Calculated properties

At the LDA level, Sr2Sn4Te5S (space group C2/m) (remark: doubtful: the cell and its end members may not have kept one structure) shows an excess enthalpy over a mechanical mixture of Immm SrSn2Te3 and Immm SrSn2S3 of 14.81 meV atom⁻¹.

At the SOGGA level, monoclinic Sr2Sn4TeS5 (space group C2, monoclinic) (remark: doubtful: it includes the strain energy of another functional's geometry) shows an excess enthalpy over a mechanical mixture of Immm SrSn2Te3 and Immm SrSn2S3 of 40.76 meV atom⁻¹.

At the SOGGA level, SrSn2TeS2 (space group C2) (remark: doubtful: it includes the strain energy of another functional's geometry) shows an excess enthalpy over a mechanical mixture of Immm SrSn2Te3 and Immm SrSn2S3 of 35.46 meV atom⁻¹.